Calculated properties

Formula  Case  Method  Result
gaseous IMe⁺  doublet, cation of: 1,3-dimethylimidazol-2-ylidene  ωB97X-D3(BJ)  Hirshfeld charge on each CH₃ group 0.26 e; q_Hirshfeld per N atom 0.00 e; Hirshfeld charge on each CH group 0.14 e; net Hirshfeld charge on the carbon atom carrying no hydrogen atoms 0.20 e; Hirshfeld spin population ρs of each CH₃ group 0.01; spin population (Hirshfeld) of each nitrogen atom 0.05
gaseous i-C4H10  name: isobutane  ωB97X-D3(BJ)  Hirshfeld charge on each CH₃ group 0.00 e; net charge on the CH group from Hirshfeld population analysis 0.00 e
gaseous iPr⁺  singlet, cation of: isopropyl radical  ωB97X-D3(BJ)  Hirshfeld charge on each CH₃ group 0.32 e; net charge on the CH group from Hirshfeld population analysis 0.35 e
gaseous tmeda  name: tetramethylethylenediamine  ωB97X-D3(BJ)  Hirshfeld charge on each CH₃ group 0.05 e; q_Hirshfeld per N atom -0.15 e; Hirshfeld charge on each CH₂ group 0.05 e